Relaxed structures from a DFT study of these cases:
- S on Si's site with added H near the interface of Si4O5N2 on Si(001)
- S on Si's site near the interface of Si4O5N2 on Si(001)

They can include metastable forms and reference structures, such as a clean host or a free molecule. Learned potentials proposed many of the starting structures, and made any amorphous part.

A periodic cell (H7N22O54SSi153, charge +2, net moment 1 μB), relaxed in r2SCAN:
237
Lattice="11.5491 0 0 0 11.5491 0 -0.5436 -0.5228 28.8671" pbc="T T T"
O 10.907 7.297 0.177
O 0.385 11.345 0.293
O 3.292 11.319 0.315
Si 10.291 11.416 0.488
Si 2.191 3.548 0.646
Si 9.287 3.842 0.569
O 5.137 6.019 0.58
Si 4.556 7.529 0.645
Si 4.933 11.248 0.618
Si 5.195 3.277 0.819
Si 9.459 7.443 1.011
Si 2.256 7.582 1.005
Si 1.834 11.345 1.111
Si 9.545 1.784 1.802
O 5.535 8.064 1.835
Si 5.458 5.233 2.024
Si 1.775 5.518 2.009
Si 9.534 9.58 1.95
Si 5.471 1.45 2.127
Si 1.822 1.82 2.225
Si 9.359 5.51 2.23
Si 5.517 9.657 2.276
Si 1.801 9.416 2.369
Si 7.566 1.713 3.248
Si 11.334 1.855 3.402
Si 7.367 5.606 3.405
Si 11.386 5.551 3.42
Si 7.598 9.649 3.377
Si 3.631 5.555 3.49
Si 11.319 9.451 3.502
Si 3.682 1.719 3.619
Si 3.671 9.561 3.728
Si 7.465 3.644 4.708
Si 7.475 7.609 4.691
Si 7.561 -0.07 4.804
Si 11.332 7.493 4.799
Si 11.341 11.444 4.771
Si 3.677 3.682 4.899
Si 11.351 3.698 4.853
Si 3.678 7.507 4.859
Si 3.621 11.443 5.039
Si 9.369 3.697 6.139
Si 9.381 7.526 6.122
Si 9.452 -0.11 6.178
Si 1.725 3.678 6.219
Si 5.622 3.668 6.198
Si 1.714 7.528 6.169
Si 5.619 7.552 6.17
Si 1.645 11.432 6.238
Si 5.638 11.423 6.207
Si 9.41 1.794 7.548
Si 5.625 5.621 7.535
Si 9.374 5.62 7.521
Si 1.683 9.47 7.514
Si 5.595 9.478 7.535
Si 9.416 9.474 7.493
Si 1.697 1.779 7.595
Si 5.602 1.764 7.577
Si 1.719 5.622 7.558
Si 3.624 9.493 8.846
Si 3.657 1.756 8.899
Si 7.501 1.752 8.942
Si 11.323 1.796 8.918
Si 3.676 5.627 8.893
Si 7.496 5.631 8.949
Si 11.315 5.607 8.885
Si 7.509 9.486 8.899
Si 11.33 9.481 8.877
Si 3.668 3.675 10.244
Si 3.625 7.594 10.225
Si 11.32 7.561 10.212
Si 3.625 -0.169 10.253
Si 7.491 -0.177 10.324
Si 11.319 -0.141 10.252
Si -0.188 3.691 10.281
Si 7.509 3.678 10.269
Si 7.493 7.594 10.287
Si 1.705 -0.131 11.607
Si 9.429 3.646 11.608
Si 1.765 3.653 11.629
Si 5.581 3.683 11.611
Si 1.69 7.515 11.575
Si 9.439 7.599 11.612
Si 5.521 7.656 11.621
Si 5.506 -0.153 11.666
Si 9.436 -0.152 11.669
Si 9.482 5.614 12.835
Si 5.542 5.685 12.841
Si 1.556 9.463 12.833
Si 1.739 5.589 12.946
Si 1.74 1.74 13.05
Si 5.566 1.763 13.011
Si 9.452 1.763 13.044
Si 9.434 9.492 13.049
Si 5.661 9.535 13.124
Si 7.52 5.771 14.034
Si -0.214 5.445 14.248
Si 3.695 5.665 14.277
Si -0.176 1.72 14.438
Si 7.489 1.745 14.364
Si 3.686 1.771 14.426
Si -0.176 9.417 14.375
Si 7.571 9.628 14.527
S 3.915 9.446 14.733
Si 7.351 3.864 15.296
Si -0.108 7.376 15.519
Si 7.562 7.545 15.582
Si -0.168 -0.239 15.781
Si -0.253 3.625 15.834
Si 3.624 3.796 15.751
Si 3.786 -0.139 15.888
Si 3.803 7.392 15.939
Si 7.688 0.008 16.035
Si 9.093 3.877 16.761
Si 5.639 4.424 16.808
Si 9.515 7.096 16.781
Si 1.69 6.909 16.94
Si 1.757 0.083 17.036
H 1.895 1.58 17.004
Si 5.851 6.767 16.96
Si 1.722 4.365 17.065
Si 5.677 0.044 17.297
N 9.301 5.448 17.421
Si 9.725 -0.027 17.473
O 8.337 2.784 17.807
O 1.411 7.873 18.244
O 5.518 10.063 18.349
N 5.689 1.355 18.446
O 6.051 3.955 18.365
N 9.779 7.655 18.42
O 10.281 1.129 18.519
O 1.996 3.69 18.541
O 6.295 7.014 18.523
H 6.355 9.561 18.521
O 9.452 10.255 18.452
Si 6.945 2.627 18.638
Si 9.714 6.024 18.96
Si 1.849 -0.075 19.379
Si 9.387 8.958 19.419
O 11.145 5.455 19.462
N 3.601 -0.123 19.577
O 3.432 8.649 19.639
Si 1.803 8.36 19.731
Si 4.399 9.928 19.73
Si 4.565 1.33 19.81
N 1.068 1.467 19.944
Si 7.149 7.061 19.916
Si 10.883 1.325 20.038
Si 1.936 3.03 20.029
N 7.752 8.718 19.963
O 7.423 2.326 20.137
N 8.498 5.948 20.136
N 1.199 9.981 20.091
N 3.497 2.509 20.567
O 1.359 7.087 20.695
O 7.566 -0.295 20.819
Si 0.444 5.684 20.839
O 10.353 9.037 20.765
O 10.601 -0.011 20.888
O 10.166 2.503 20.891
O 5.433 9.706 20.924
O 1.329 4.276 20.964
H 6.141 6.85 20.951
Si 7.059 9.755 21.142
Si -0.111 10.197 21.21
Si 7.069 1.195 21.268
N 5.384 1.152 21.35
Si 9.022 5.645 21.754
N 10.754 5.861 22.041
H 2.929 0.495 22.069
Si 3.891 1.603 22.092
O 8.626 4.148 22.207
Si 9.281 2.676 22.275
O 8.027 1.648 22.477
O 8.093 6.702 22.546
O 7.403 9.264 22.637
O 0.521 10.392 22.686
O 5.652 7.468 23.361
Si 7.248 7.807 23.358
O 3.949 2.043 23.648
O 10.213 2.457 23.557
Si 10.963 6.157 23.741
H 1.164 4.63 23.805
O 10.806 7.742 24.076
Si 1.004 10.9 24.19
N 0.862 5.451 24.316
O 3.231 8.1 24.326
O 2.517 -0.064 24.355
H 7.092 4.342 24.359
O 9.632 5.528 24.445
O 0.064 0.571 24.652
Si 4.709 7.519 24.688
Si 3.58 1.035 24.93
N 7.843 7.734 24.948
Si 10.486 1.681 24.955
N 0.875 9.486 25.128
N 7.108 4.942 25.171
O 4.607 6.026 25.349
Si 8.385 6.065 25.342
O 4.916 0.268 25.417
Si 10.902 8.757 25.352
O 9.788 9.921 25.418
Si 2.2 8.506 25.538
O 9.196 0.926 25.574
N 5.38 8.616 25.827
O 10.973 2.809 25.985
Si 1.349 5.551 25.976
N 7.27 10.548 26.021
O 3.021 1.952 26.133
Si 7.059 8.827 26.056
Si 5.726 5.141 26.162
O 1.806 7.082 26.203
Si 8.896 11.022 26.231
O 2.478 4.472 26.395
O 2.96 9.39 26.643
Si 5.932 -0.083 26.657
O 10.871 7.917 26.726
N 5.092 3.669 26.788
Si 3.399 3.287 27.017
N 0.008 5.263 27.023
N 8.872 6.141 26.96
Si 4.449 9.102 27.174
O 6.491 1.298 27.295
Si -0.398 3.624 27.363
O 6.286 6.038 27.406
Si 10.459 6.514 27.442
O 7.456 8.377 27.569
O 9.225 11.026 27.821
Si 6.08 2.752 27.921
N 5.096 10.539 27.881
Si 7.619 6.786 27.958
O 0.727 2.821 28.185
O 4.359 7.887 28.216
O 9.902 3.609 28.354
O 7.436 3.45 28.459
H 1.196 7.311 28.517
N 3.188 2.981 28.729

A periodic cell (H7N22O54SSi153, charge +1), relaxed in r2SCAN:
237
Lattice="11.5491 0 0 0 11.5491 0 -0.5436 -0.5228 28.8671" pbc="T T T"
O 10.911 7.298 0.173
O 3.297 11.325 0.314
O 0.391 11.351 0.292
Si 10.297 11.419 0.493
Si 2.195 3.553 0.649
Si 9.293 3.843 0.569
O 5.138 6.024 0.58
Si 4.562 7.535 0.646
Si 4.938 11.253 0.62
Si 5.198 3.281 0.822
Si 9.464 7.449 1.012
Si 2.262 7.591 1.007
Si 1.84 11.352 1.113
Si 9.552 1.788 1.805
O 5.545 8.072 1.831
Si 5.463 5.239 2.026
Si 1.783 5.526 2.009
Si 9.542 9.585 1.955
Si 5.478 1.454 2.13
Si 1.828 1.826 2.227
Si 9.367 5.515 2.228
Si 5.524 9.663 2.279
Si 1.808 9.425 2.372
Si 7.574 1.721 3.254
Si 11.342 1.862 3.405
Si 7.374 5.613 3.406
Si 11.395 5.561 3.417
Si 7.605 9.657 3.382
Si 3.638 5.562 3.493
Si 11.328 9.46 3.507
Si 3.688 1.726 3.623
Si 3.678 9.569 3.731
Si 7.476 3.655 4.713
Si 7.485 7.615 4.695
Si 7.571 -0.062 4.811
Si 11.342 7.501 4.802
Si 11.349 11.452 4.777
Si 3.685 3.69 4.903
Si 11.362 3.71 4.85
Si 3.686 7.514 4.862
Si 3.63 11.451 5.044
Si 9.386 3.715 6.139
Si 9.393 7.538 6.126
Si 1.654 -0.108 6.245
Si 9.462 -0.098 6.187
Si 1.731 3.688 6.222
Si 5.631 3.68 6.202
Si 1.723 7.537 6.173
Si 5.627 7.561 6.174
Si 5.646 11.433 6.213
Si 9.428 1.816 7.547
Si 5.634 5.632 7.541
Si 9.392 5.635 7.528
Si 1.694 9.478 7.521
Si 5.604 9.487 7.54
Si 9.429 9.483 7.5
Si 1.704 1.791 7.599
Si 5.612 1.778 7.58
Si 1.729 5.632 7.563
Si 3.665 1.773 8.9
Si 7.52 1.778 8.933
Si 11.333 1.807 8.929
Si 3.684 5.639 8.899
Si 7.51 5.646 8.95
Si 11.332 5.628 8.9
Si 3.634 9.503 8.855
Si 7.522 9.495 8.902
Si 11.344 9.491 8.889
Si 3.639 7.601 10.237
Si 11.344 7.581 10.243
Si 7.514 -0.15 10.302
Si 3.64 -0.149 10.252
Si 11.337 -0.134 10.267
Si -0.179 3.708 10.289
Si 3.675 3.69 10.252
Si 7.512 3.697 10.274
Si 7.502 7.601 10.293
Si 1.723 -0.116 11.616
Si 5.543 -0.116 11.631
Si 1.771 3.678 11.639
Si 5.585 3.715 11.624
Si 9.433 3.654 11.611
Si 1.717 7.548 11.612
Si 9.447 7.603 11.622
Si 5.536 7.679 11.626
Si 9.444 -0.159 11.67
Si 9.477 5.616 12.847
Si 5.516 5.715 12.866
Si 1.657 9.503 12.892
Si 5.562 1.782 13.004
Si 9.453 1.758 13.033
Si 1.757 5.608 12.972
Si 1.75 1.762 13.051
Si 9.438 9.486 13.066
Si 5.635 9.59 13.068
Si 7.508 5.77 14.043
Si -0.214 5.44 14.253
Si 3.687 5.706 14.345
Si -0.18 1.708 14.429
Si 7.49 1.738 14.351
Si 3.689 1.815 14.435
Si -0.147 9.406 14.377
S 3.734 9.532 14.489
Si 7.53 9.619 14.522
Si 7.341 3.849 15.293
Si -0.101 7.363 15.537
Si 7.53 7.538 15.599
Si -0.175 -0.251 15.784
Si 3.766 -0.089 15.826
Si -0.261 3.604 15.829
Si 3.605 3.815 15.755
Si 7.668 -0.003 16.023
Si 3.759 7.388 16.024
Si 9.085 3.863 16.751
Si 5.634 4.401 16.808
Si 9.502 7.087 16.772
Si 1.757 0.113 17.014
H 1.788 1.614 17.011
Si 5.811 6.731 16.97
Si 1.68 6.849 16.974
Si 1.69 4.352 17.076
Si 5.636 0.053 17.245
N 9.297 5.434 17.417
Si 9.709 -0.039 17.465
O 8.336 2.767 17.804
O 1.372 7.824 18.272
O 5.476 10.058 18.316
N 5.685 1.328 18.446
O 6.044 3.929 18.369
N 9.775 7.639 18.418
H 6.296 9.525 18.425
O 10.27 1.111 18.523
O 1.983 3.666 18.549
O 6.288 6.994 18.529
O 9.448 10.242 18.451
Si 6.94 2.602 18.628
Si 9.713 6.01 18.953
Si 1.842 -0.087 19.358
Si 9.387 8.942 19.414
O 11.139 5.439 19.47
N 3.59 -0.139 19.578
O 3.418 8.631 19.641
Si 1.79 8.34 19.733
Si 4.389 9.909 19.704
Si 4.56 1.308 19.802
Si 7.148 7.044 19.91
Si 10.876 1.309 20.036
N 1.06 1.449 19.951
Si 1.928 3.01 20.031
N 7.76 8.694 19.969
O 7.422 2.306 20.131
N 8.498 5.931 20.135
N 1.191 9.97 20.081
N 3.491 2.489 20.569
O 1.355 7.074 20.722
O 7.565 -0.313 20.819
Si 0.443 5.669 20.841
O 10.352 9.024 20.764
O 10.593 -0.021 20.898
O 10.161 2.49 20.892
O 5.429 9.688 20.897
O 1.325 4.26 20.974
H 6.152 6.834 20.959
Si 7.051 9.737 21.124
Si -0.113 10.187 21.2
N 5.38 1.133 21.348
Si 7.064 1.177 21.259
Si 9.02 5.63 21.748
N 10.749 5.844 22.045
H 2.929 0.476 22.076
Si 3.888 1.586 22.084
O 8.621 4.135 22.213
Si 9.273 2.662 22.269
O 8.02 1.633 22.473
O 8.097 6.683 22.558
O 7.385 9.251 22.628
O 0.524 10.38 22.681
Si 7.245 7.796 23.35
O 5.65 7.449 23.365
O 3.945 2.034 23.643
O 10.204 2.448 23.557
Si 10.96 6.149 23.738
H 1.197 4.657 23.785
O 10.801 7.736 24.073
Si 1.004 10.892 24.18
N 0.863 5.451 24.317
O 3.231 8.093 24.329
O 2.516 -0.071 24.362
H 7.09 4.347 24.358
O 9.639 5.521 24.46
O 0.063 0.562 24.646
Si 4.71 7.514 24.689
Si 3.58 1.032 24.925
N 7.842 7.733 24.944
Si 10.489 1.675 24.95
N 0.875 9.48 25.125
N 7.109 4.941 25.175
Si 8.386 6.066 25.341
Si 10.902 8.751 25.347
O 4.918 0.266 25.415
O 4.606 6.024 25.359
O 9.789 9.916 25.42
Si 2.199 8.502 25.539
O 9.201 0.923 25.581
N 5.38 8.617 25.824
O 10.984 2.801 25.982
Si 1.351 5.548 25.975
N 7.272 10.548 26.02
O 3.026 1.95 26.131
Si 7.06 8.826 26.05
Si 5.729 5.14 26.167
O 1.81 7.079 26.209
Si 8.899 11.018 26.234
O 2.48 4.469 26.395
O 2.96 9.388 26.643
Si 5.933 -0.083 26.654
O 10.874 7.913 26.722
N 5.095 3.668 26.79
Si 3.402 3.285 27.017
N 0.009 5.259 27.02
N 8.872 6.143 26.961
Si 4.45 9.104 27.172
O 6.492 1.298 27.294
Si -0.395 3.62 27.359
O 6.29 6.037 27.411
Si 10.46 6.511 27.44
O 7.456 8.378 27.565
O 9.227 11.02 27.824
Si 6.082 2.751 27.924
N 5.097 10.54 27.879
Si 7.622 6.789 27.96
O 0.731 2.823 28.187
O 4.363 7.888 28.213
O 9.901 3.603 28.343
O 7.438 3.449 28.461
H 1.202 7.32 28.519
N 3.191 2.982 28.729

A periodic cell (H7N22O54SSi153, charge +1), relaxed in HSE06:
237
Lattice="11.5491 0 0 0 11.5491 0 -0.5436 -0.5228 28.8671" pbc="T T T"
O 10.921 7.294 0.167
O 3.302 11.343 0.334
O 0.393 11.375 0.321
Si 10.302 11.43 0.513
Si 9.303 3.843 0.57
O 5.14 6.045 0.604
Si 4.942 11.261 0.619
Si 2.202 3.572 0.65
Si 4.57 7.556 0.671
Si 5.19 3.298 0.825
Si 9.478 7.461 0.997
Si 2.27 7.61 1.027
Si 1.847 11.374 1.127
Si 9.565 1.803 1.821
O 5.542 8.089 1.865
Si 5.463 5.254 2.038
Si 1.798 5.544 2.019
Si 9.556 9.594 1.962
Si 5.483 1.471 2.134
Si 1.842 1.851 2.237
Si 9.379 5.53 2.22
Si 5.529 9.684 2.288
Si 1.816 9.447 2.385
Si 7.582 1.748 3.258
Si 11.355 1.89 3.412
Si 7.387 5.632 3.404
Si 11.405 5.586 3.414
Si 7.617 9.68 3.381
Si 3.644 5.588 3.504
Si 11.336 9.485 3.517
Si 3.7 1.752 3.631
Si 3.686 9.599 3.742
Si 7.493 3.684 4.721
Si 7.495 7.638 4.688
Si 11.358 -0.067 4.779
Si 7.581 -0.035 4.81
Si 11.376 3.742 4.849
Si 11.352 7.524 4.801
Si 3.697 3.718 4.91
Si 3.694 7.542 4.865
Si 3.637 -0.068 5.053
Si 9.409 3.759 6.144
Si 9.401 7.569 6.118
Si 1.659 -0.074 6.247
Si 5.658 -0.084 6.211
Si 9.472 -0.06 6.186
Si 1.74 3.723 6.224
Si 5.645 3.712 6.202
Si 1.73 7.566 6.172
Si 5.638 7.589 6.167
Si 9.448 1.859 7.541
Si 5.647 5.666 7.538
Si 9.411 5.683 7.537
Si 1.699 9.509 7.514
Si 5.616 9.516 7.529
Si 9.438 9.514 7.487
Si 1.712 1.827 7.598
Si 5.626 1.811 7.576
Si 1.737 5.668 7.566
Si 3.643 9.539 8.836
Si 3.674 1.816 8.892
Si 7.54 1.834 8.917
Si 11.346 1.854 8.933
Si 3.694 5.671 8.893
Si 7.522 5.686 8.945
Si 11.351 5.687 8.919
Si 7.534 9.531 8.886
Si 11.349 9.528 8.88
Si 3.655 -0.113 10.228
Si 3.653 7.641 10.216
Si 7.552 -0.098 10.258
Si 11.334 -0.1 10.252
Si 3.678 3.729 10.251
Si 7.51 3.744 10.274
Si -0.184 3.759 10.291
Si -0.182 7.646 10.269
Si 7.521 7.641 10.281
Si 1.729 -0.043 11.584
Si 5.59 -0.029 11.559
Si 1.768 3.746 11.628
Si 9.426 3.682 11.61
Si 5.582 3.772 11.629
Si 1.765 7.603 11.638
Si 9.455 7.627 11.626
Si 5.547 7.708 11.598
Si 9.449 -0.135 11.664
Si 9.468 5.639 12.85
Si 5.506 5.771 12.884
Si 1.73 9.601 12.935
Si 1.719 1.827 13.022
Si 5.564 1.831 12.99
Si 9.429 1.778 13.024
Si 1.756 5.659 12.994
Si 5.662 9.67 12.969
Si 9.445 9.505 13.066
Si 7.498 5.792 14.049
S 3.707 9.876 14.114
Si -0.225 5.442 14.253
Si -0.205 1.708 14.403
Si 7.478 1.724 14.357
Si 3.652 1.915 14.379
Si 3.675 5.798 14.375
Si -0.131 9.412 14.426
Si 7.522 9.614 14.534
Si 7.315 3.851 15.261
Si -0.121 7.337 15.563
Si 7.476 7.525 15.627
Si 3.721 -0.01 15.712
Si 3.567 3.866 15.742
Si -0.201 -0.223 15.788
Si 11.245 3.581 15.81
Si 7.625 -0.022 16.038
H 3.547 8.739 16.242
Si 3.684 7.269 16.275
Si 9.041 3.84 16.736
Si 5.622 4.375 16.788
Si 9.461 7.055 16.792
Si 1.745 0.087 16.998
H 1.848 1.587 16.988
Si 1.618 4.28 17.086
Si 1.572 6.717 17.074
Si 5.805 6.684 17.051
Si 5.587 -0.107 17.274
N 9.291 5.394 17.425
Si 9.675 -0.074 17.48
O 8.282 2.7 17.723
O 5.322 10.05 18.141
O 6.014 3.853 18.324
O 1.267 7.754 18.314
N 5.629 1.267 18.387
N 9.76 7.594 18.42
O 9.47 10.184 18.435
O 10.232 1.075 18.531
O 1.949 3.585 18.533
Si 6.893 2.515 18.569
O 6.344 6.851 18.577
Si 9.714 5.971 18.966
Si 1.843 -0.123 19.365
Si 9.391 8.9 19.426
O 11.15 5.423 19.476
O 3.395 8.609 19.52
Si 4.415 9.876 19.509
N 3.558 -0.165 19.578
Si 1.795 8.311 19.73
Si 4.533 1.256 19.773
N 1.04 1.406 19.938
Si 10.861 1.264 20.038
Si 1.913 2.962 20.03
Si 7.181 7.005 19.95
N 7.812 8.621 20.023
O 7.415 2.226 20.057
N 1.195 9.939 20.077
N 8.523 5.88 20.16
N 3.477 2.452 20.553
O 1.389 7.041 20.738
O 7.556 -0.361 20.809
Si 0.458 5.65 20.845
O 10.387 8.984 20.753
O 5.411 9.649 20.754
O 10.59 -0.066 20.896
O 10.155 2.444 20.899
O 1.325 4.228 20.959
H 6.176 6.802 20.995
Si 7.006 9.691 21.066
Si 7.053 1.129 21.215
Si -0.1 10.155 21.197
N 5.373 1.111 21.309
Si 9.039 5.605 21.77
H 2.932 0.447 22.078
Si 3.891 1.555 22.06
N 10.769 5.83 22.055
O 8.643 4.111 22.233
Si 9.259 2.625 22.267
O 7.991 1.617 22.431
O 8.107 6.661 22.573
O 7.285 9.224 22.598
O 0.535 10.364 22.679
Si 7.22 7.777 23.328
O 5.636 7.39 23.38
O 3.963 2.012 23.619
O 10.172 2.395 23.565
Si 10.97 6.148 23.742
H 1.256 4.708 23.765
O 10.806 7.732 24.085
Si 1.013 10.879 24.172
N 0.868 5.451 24.329
O 3.233 8.072 24.348
O 2.517 -0.068 24.364
H 7.087 4.357 24.366
O 9.646 5.526 24.462
O 0.062 0.537 24.646
Si 4.71 7.496 24.703
Si 3.592 1.031 24.908
N 7.83 7.737 24.925
Si 10.492 1.648 24.957
N 0.887 9.47 25.126
N 7.117 4.947 25.183
Si 8.389 6.081 25.327
O 4.92 0.26 25.417
O 4.611 6.019 25.396
Si 10.914 8.745 25.356
O 9.793 9.897 25.459
O 9.217 0.904 25.617
Si 2.204 8.488 25.551
N 5.378 8.614 25.828
O 11 2.777 25.982
Si 1.355 5.542 25.98
Si 7.058 8.827 26.037
N 7.274 10.548 26.032
O 3.054 1.959 26.115
Si 5.746 5.142 26.183
O 1.818 7.068 26.229
Si 8.903 11.003 26.261
O 2.482 4.464 26.399
Si 5.932 -0.084 26.654
O 10.902 7.904 26.728
O 2.962 9.369 26.659
N 5.107 3.671 26.803
N 8.881 6.161 26.948
Si 3.414 3.287 27.01
N 0.008 5.248 27.017
Si 4.456 9.102 27.178
O 6.478 1.295 27.305
Si -0.397 3.61 27.351
O 6.309 6.027 27.433
Si 10.469 6.508 27.433
O 7.457 8.38 27.551
Si 6.079 2.748 27.933
Si 7.638 6.8 27.947
N 5.095 10.543 27.883
O 9.221 11.009 27.854
O 0.717 2.834 28.213
O 4.383 7.909 28.245
O 9.886 3.59 28.32
O 7.43 3.428 28.496
H 1.209 7.329 28.539
N 3.192 2.992 28.725

A periodic cell (H7N22O54SSi153, net moment 1 μB), relaxed in HSE06:
237
Lattice="11.5491 0 0 0 11.5491 0 -0.5436 -0.5228 28.8671" pbc="T T T"
O 10.916 7.288 0.169
O 3.293 11.33 0.332
O 0.387 11.363 0.322
Si 10.296 11.423 0.519
Si 9.3 3.835 0.575
O 5.132 6.037 0.605
Si 4.933 11.253 0.625
Si 2.198 3.567 0.66
Si 4.563 7.548 0.672
Si 5.185 3.292 0.833
Si 9.473 7.453 1.004
Si 2.265 7.602 1.034
Si 1.84 11.363 1.131
Si 9.559 1.794 1.827
O 5.54 8.082 1.859
Si 5.457 5.248 2.043
Si 1.792 5.535 2.028
Si 9.549 9.585 1.97
Si 5.472 1.461 2.135
Si 1.836 1.84 2.24
Si 9.373 5.521 2.226
Si 5.521 9.674 2.295
Si 1.809 9.438 2.392
Si 7.57 1.731 3.259
Si 11.349 1.877 3.419
Si 7.379 5.62 3.409
Si 11.399 5.575 3.423
Si 7.607 9.667 3.389
Si 3.64 5.576 3.512
Si 11.329 9.473 3.525
Si 3.693 1.738 3.637
Si 3.679 9.585 3.749
Si 7.474 3.665 4.717
Si 7.486 7.625 4.698
Si 11.352 -0.08 4.789
Si 7.571 -0.049 4.817
Si 11.345 7.512 4.811
Si 3.688 3.703 4.917
Si 11.367 3.729 4.857
Si 3.687 7.53 4.876
Si 3.63 -0.082 5.061
Si 9.387 3.738 6.131
Si 9.392 7.554 6.126
Si 5.649 -0.1 6.223
Si 9.462 -0.076 6.192
Si 1.733 3.705 6.233
Si 5.633 3.696 6.212
Si 1.723 7.552 6.185
Si 5.63 7.575 6.181
Si 1.654 -0.09 6.26
Si 9.439 1.849 7.538
Si 5.632 5.65 7.55
Si 9.382 5.652 7.524
Si 1.693 9.494 7.53
Si 5.607 9.502 7.546
Si 9.431 9.5 7.496
Si 1.707 1.81 7.613
Si 5.615 1.795 7.59
Si 1.726 5.649 7.574
Si 3.667 1.788 8.916
Si 7.538 1.826 8.919
Si 11.332 1.829 8.936
Si 11.316 5.643 8.893
Si 3.681 5.66 8.909
Si 3.636 9.521 8.86
Si 7.529 9.521 8.899
Si 11.338 9.507 8.891
Si 7.508 5.68 8.956
Si 3.633 7.623 10.245
Si 11.329 7.59 10.232
Si 3.653 -0.138 10.266
Si 7.557 -0.1 10.264
Si 11.342 -0.117 10.265
Si -0.19 3.733 10.291
Si 3.672 3.712 10.262
Si 7.507 3.734 10.279
Si 7.494 7.636 10.303
Si 1.718 -0.113 11.615
Si 5.608 -0.042 11.575
Si 1.761 3.701 11.639
Si 9.424 3.667 11.618
Si 5.581 3.77 11.636
Si 1.69 7.553 11.597
Si 9.444 7.618 11.628
Si 5.529 7.743 11.639
Si 9.453 -0.151 11.674
Si 9.461 5.63 12.853
Si 5.503 5.777 12.882
Si 1.617 9.489 12.882
Si 1.738 1.778 13.039
Si 5.568 1.829 12.997
Si 9.438 1.764 13.035
Si 1.738 5.632 12.978
Si 5.688 9.704 13.039
Si 9.437 9.492 13.082
Si 7.493 5.788 14.056
S 3.788 10.037 14.122
Si -0.23 5.427 14.257
Si -0.191 1.688 14.417
Si 7.484 1.724 14.365
Si 3.67 1.932 14.407
Si 3.662 5.808 14.355
Si -0.154 9.388 14.397
Si 7.539 9.626 14.537
Si 7.321 3.85 15.275
Si -0.124 7.332 15.554
Si 7.482 7.537 15.623
Si 3.822 0.031 15.745
Si 3.573 3.892 15.737
Si -0.161 -0.258 15.788
Si -0.297 3.57 15.817
Si 7.649 -0.015 16.05
H 3.537 8.751 16.135
Si 3.682 7.288 16.232
Si 9.051 3.842 16.747
Si 5.627 4.393 16.796
Si 9.465 7.057 16.783
Si 1.802 0.098 16.977
H 1.82 1.601 16.988
Si 5.803 6.707 17.04
Si 1.629 4.293 17.084
Si 1.58 6.729 17.056
Si 5.616 -0.069 17.302
N 9.294 5.4 17.429
Si 9.708 -0.069 17.468
O 8.297 2.724 17.762
O 5.35 10.079 18.168
O 6.021 3.88 18.34
O 1.285 7.762 18.308
N 5.664 1.291 18.437
N 9.761 7.605 18.417
O 9.484 10.201 18.444
O 10.254 1.083 18.53
O 1.967 3.609 18.541
Si 6.907 2.55 18.604
O 6.335 6.883 18.575
Si 9.716 5.984 18.962
Si 1.861 -0.104 19.345
Si 9.401 8.914 19.421
O 11.15 5.436 19.482
O 3.409 8.629 19.526
Si 4.43 9.897 19.52
N 3.572 -0.145 19.603
Si 1.808 8.327 19.719
Si 4.55 1.274 19.796
N 1.056 1.423 19.94
Si 7.183 7.027 19.939
Si 10.879 1.275 20.033
Si 1.925 2.978 20.032
N 7.822 8.64 20.026
O 7.42 2.274 20.103
N 1.207 9.954 20.066
N 8.523 5.898 20.159
N 3.487 2.472 20.571
O 1.394 7.058 20.736
O 7.559 -0.339 20.825
Si 0.466 5.667 20.841
O 10.398 8.994 20.751
O 5.419 9.661 20.773
O 10.608 -0.051 20.902
O 10.168 2.45 20.903
O 1.332 4.246 20.964
H 6.188 6.824 20.995
Si 7.015 9.709 21.07
Si 7.058 1.152 21.236
Si -0.086 10.164 21.185
N 5.379 1.128 21.343
Si 9.042 5.615 21.762
H 2.928 0.468 22.093
Si 3.89 1.572 22.074
N 10.773 5.842 22.055
O 8.657 4.12 22.233
Si 9.271 2.633 22.267
O 8.006 1.625 22.453
O 8.111 6.66 22.583
O 7.296 9.23 22.603
O 0.547 10.36 22.676
Si 7.225 7.782 23.326
O 5.639 7.395 23.382
O 3.956 2.024 23.639
O 10.184 2.406 23.569
Si 10.969 6.15 23.742
H 1.268 4.724 23.756
O 10.802 7.733 24.091
Si 1.014 10.876 24.169
N 0.865 5.45 24.331
O 3.232 8.067 24.35
O 2.515 -0.069 24.373
H 7.086 4.36 24.363
O 9.65 5.526 24.47
O 0.058 0.531 24.644
Si 4.712 7.494 24.704
Si 3.588 1.032 24.916
N 7.828 7.738 24.928
Si 10.493 1.647 24.956
N 0.886 9.468 25.127
N 7.118 4.944 25.185
Si 8.388 6.082 25.327
O 4.916 0.258 25.424
O 4.613 6.016 25.394
Si 10.913 8.743 25.36
O 9.791 9.896 25.465
O 9.216 0.902 25.615
Si 2.202 8.484 25.552
N 5.377 8.611 25.831
O 11.002 2.768 25.989
Si 1.352 5.539 25.982
Si 7.056 8.825 26.041
N 7.271 10.546 26.037
O 3.049 1.954 26.129
Si 5.745 5.138 26.185
O 1.816 7.064 26.231
Si 8.901 11.003 26.264
O 2.48 4.461 26.402
Si 5.927 -0.089 26.661
O 10.902 7.902 26.733
O 2.96 9.366 26.659
N 5.104 3.669 26.807
N 8.878 6.16 26.949
Si 3.41 3.284 27.019
N 0.004 5.244 27.018
Si 4.453 9.096 27.182
O 6.472 1.29 27.311
Si -0.4 3.605 27.357
O 6.307 6.024 27.434
Si 10.466 6.505 27.436
O 7.453 8.377 27.555
Si 6.074 2.744 27.941
N 5.09 10.536 27.887
O 9.217 11.01 27.856
Si 7.636 6.796 27.951
O 0.715 2.833 28.219
O 4.374 7.897 28.242
O 9.88 3.585 28.321
O 7.427 3.423 28.498
H 1.205 7.317 28.545
N 3.187 2.991 28.731
